{"formula": "C5RuSe5", "sg": "C2/c", "case": "at 4 GPa", "xc": "r²SCAN+rVV10+SOC", "volume [Å³/atom]": 20.2}